DFT-LDA gives rhombohedral ScAl3O6 in #146 a calculated smallest direct gap of 5.208 eV. GW (G0W0 from LDA) predicts that hexagonal KSr2AsI2 in #187 has a calculated smallest direct gap of 1.591 eV.